Computed values

[HSE06] tetragonal Ti2TaNbN4 (I4/mmm, #139): calculated bandgap energy = 0.0 eV
[HSE06] Ba4IrCuZn2 (P-6m2), (11-20) surface, 11.1 Å film: calculated bandgap energy = 0.0 eV
[HSE06] triclinic V3Cr6Mo3Ge4 (P1, #1): calculated bandgap energy = 0.0 eV
[r²SCAN] orthorhombic Y6Zn5Al(010) surface (Cmmm, #65), d_slab = 22.5 Å: calculated bandgap energy = 0.0 eV